Calculated properties

| Crystal | Space group | Theory | Remark | Mixing enthalpy with respect to C2/m NiTeBr and C2/m AlTeBr [meV per atom] |
|---|---|---|---|---|
| Al$_{3}$Br$_{4}$NiTe$_{4}$ | #1 | r²SCAN+D3(BJ) | doubtful: it includes the strain energy of another functional's geometry | 55.29 |